Computed values

intermetallic CaLaPdPt [Amm2] was studied in r2SCAN, where its Ca 3d PDOS at E<sub>F</sub> (states/eV/Ca atom) equals 0.31, its La 5d PDOS at E<sub>F</sub> (states/eV/La atom) equals 0.88, its La 4f PDOS at E<sub>F</sub> (states/eV/La atom) equals 0.079, its Pd 4d PDOS at E<sub>F</sub> (states/eV/Pd atom) equals 0.091 and its Pt 5d PDOS at E<sub>F</sub> (states/eV/Pt atom) equals 0.13.
the lanthanum magnesium palladium arsenide La<sub>2</sub>MgPd<sub>4</sub>As<sub>3</sub> [P-4m2] was studied in r2SCAN, where its La 5d PDOS at E<sub>F</sub> (states/eV/La atom) equals 0.70, its La 4f PDOS at E<sub>F</sub> (states/eV/La atom) equals 0.090, its Pd 4d PDOS at E<sub>F</sub> (states/eV/Pd atom) equals 0.26, its As 4s PDOS at E<sub>F</sub> (states/eV/As atom) equals 0.022 and its As 4p PDOS at E<sub>F</sub> (states/eV/As atom) equals 0.37.